Computed values

RPBE run on LiF in Fm-3m, in tension along [111], other stresses relaxed (remark: the same calculation in r2SCAN missed its lab check; in r2SCAN an instability sets in before the peak) finished: ideal tensile strength (first peak of the true stress) = 29.9 GPa
DFT-PBEsol run on InP in F-43m, cubic, ordered alloy with cadmium at a site fraction x = 1/8 on the indium sublattice, In7CdP8 (F-43m), uncharged cell, stretched in the [111] direction with all other strains free to relax (remark: not checked against measurements; earlier instabilities weren't tested) finished: ideal tensile strength (first peak of the true stress) = 12.6 GPa, engineering tensile strain at the peak stress = 17.5 %, change in the ideal tensile strength from the pure host's = 0.7 %
DFT-PBEsol run on InAs in F-43m, under a constant hydrostatic pressure of 8 GPa, in tension along [100], other stresses relaxed, stress and strain counted from the hydrostatic state (remark: not checked against measurements; in r2SCAN an instability sets in before the peak) finished: ideal tensile strength (first peak of the true stress) = 14.5 GPa, engineering tensile strain at the peak stress = 26.5 %
HSE06 on r²SCAN geometries run on SiC in F-43m, cubic, under [221] uniaxial tensile stress (remark: the same calculation in r2SCAN missed its lab check) finished: ideal tensile strength (estimated at r2SCAN's peak strain) = 52.4 GPa
DFT-r2SCAN run on interstitial O at the Σ5 (210)[001] symmetric tilt grain boundary in fcc Cu, one O atom per 0.14 nm² of boundary, pulled along its normal at 0 K with the lateral lattice held, 30-site bicrystal 3.6 Å across at its narrowest with boundaries 12 Å apart (remark: not checked against measurements; less sure, as a step didn't converge; a rearranged structure's, as it gave way in part first, so it may depend much on the loading steps; usually a few % past an instability) finished: ideal tensile strength (the highest normal stress) = 15.4 GPa
optB88-vdW run on Sb2Te3 in R-3m, rhombohedral, tetradymite structure, stretched along [0001] under uniaxial stress (remark: the same calculation in r2SCAN+rVV10 missed its lab check) finished: ideal tensile strength (first peak of the true stress) = 1.28 GPa
DFT-PBEsol run on NbN in Fm-3m, cubic, constant hydrostatic P = 8 GPa, tension ∥ [111], other σ_ij relaxed, σ and ε referenced to the state under P alone (remark: not checked against measurements; in r2SCAN the structure is unstable, or nearly so, even before it's strained; another distortion may set in much earlier; earlier instabilities weren't tested) finished: ideal tensile strength (first peak of the true stress) = 112.3 GPa, engineering tensile strain at the peak stress = 52.5 %
DFT-r2SCAN run on Mo in Im-3m, cubic, ordered alloy with calcium at a site fraction x = 1/16 on the molybdenum sublattice, neutral Mo15Ca supercell, space group Pm-3m, uniaxial tension along [100], transverse stresses relaxed (remark: not checked against measurements; earlier instabilities weren't tested) finished: ideal tensile strength (first peak of the true stress) = 25.7 GPa, engineering tensile strain at the peak stress = 12.5 %, change in the ideal tensile strength from the pure host's = -18.6 %
r²SCAN+rVV10 run on P in Cmce, black-phosphorus-type structure, axes a < c < b, in tension along [100], other stresses relaxed (remark: this method missed its lab check; in r2SCAN+rVV10 an instability sets in before the peak) finished: ideal tensile strength (first peak of the true stress) = 20.0 GPa, ratio of the ideal strength to the Young's modulus = 0.111